Simulation summary

1. IrPt₂S₆ (space group C2/m), neutral Pt vacancy, supercell size: 27 atoms, reference: pure elements: r2SCAN+D3(BJ)-ATM formation energy 3.4 eV
2. (001) Ag₂Zn₈Ga surface (space group C2/m), 12.7-Å-thick slab: DFT-r2SCAN vacuum work function 4.3 eV
3. HfPt2NiSi4 (space group Pm), Ge substituting for Si (next to 2 Ni), 1 in 16: r2SCAN+SOC N(E) within ~0.4 eV of E_F 0.346 states/eV per atom
4. KLiCd3O4 (space group Cm), N substituting for O (site 1 of 4), 1 in 12: DFT-PBEsol calculated energy separation between the highest filled and lowest empty states 0.167 eV, calculated largest E_g near the Fermi energy 0.349 eV
5. (111) CaTl₃ surface (space group Pm3̄m), 5.5-Å-thick slab: DFT-HSE06 (remark: doubtful) vacuum work function 3.7 eV
6. (112̄0) Pt₂AgB surface (space group R3m), 7.6-Å-thick slab: DFT-r2SCAN N(E) within ~0.2 eV of E_F 0.381 states/eV per atom
7. (001) RhNi₄ surface (space group I4/mmm), 8.7-Å-thick slab: r2SCAN+rVV10 magnetic moment 0.8 μB/atom
8. RhPt₂ZnO₆ (space group Cmmm), Se-for-O substitution (4-fold site), site fraction 1/18: DFT-HSE06 N(E) within ~0.4 eV of E_F 0.009 states/eV per atom, net magnetic moment of the simulation cell (spin only) 1 Bohr magnetons, largest single-site spin moment (m_max) 0.698 Bohr magnetons